First-principles data

HLE17 predicts that a Ce_{Sc} center in wolframite-type ScTaO4 (sublattice concentration 1/4) has a net spin magnetic moment per cell of 1 μ_B and a largest local magnetic moment (spin contribution) of 1.008 μ_B.
r2SCAN+D3(BJ) gives a Zr_{Lu} center in Ba2Lu2O5 (P4/mmm) (sublattice concentration 1/8) a net spin magnetic moment per cell of 0.999 μ_B and a largest local magnetic moment (spin contribution) of 0.056 μ_B.
DFT-r2SCAN gives a Pd_{B} center in cubic BAs (F-43m) (sublattice concentration 1/27) (remark: doubtful) a net spin magnetic moment per cell of 0.184 μ_B and a largest local magnetic moment (spin contribution) of 0.032 μ_B.
OFR2 predicts that a Sb_{Hf} center in Rb2Ag2HfS4 (C222) (sublattice concentration 1/4) has a net spin magnetic moment per cell of 1 μ_B and a largest local magnetic moment (spin contribution) of 0.140 μ_B.
DFT-PBEsol gives Te substituting for Sb in SrMn2Sb2 (P-3m1) (1 in 12) (remark: doubtful) a net spin magnetic moment per cell of 0.174 μ_B and a largest local magnetic moment (spin contribution) of 3.827 μ_B.
DFT-r2SCAN predicts that a neutral Sn-on-Cu antisite in a sheet of Cu2SnBr6 (36-atom cell) (remark: doubtful) has a net spin magnetic moment per cell of 0.500 μ_B and a largest local magnetic moment (spin contribution) of 0.041 μ_B.
DFT-r2SCAN gives Mo substituting for Al in ScAlO3 perovskite (Pnma) (1 in 8) a net spin magnetic moment per cell of 3 μ_B.
DFT (LDA) gives a Na_{Y} center in A-type Y2O3 (sublattice concentration 1/18) (remark: doubtful: the moment doesn't fit the electron count, so bands are partly filled on this k-mesh) a net spin magnetic moment per cell of 1.816 μ_B and a largest local magnetic moment (spin contribution) of 0.132 μ_B.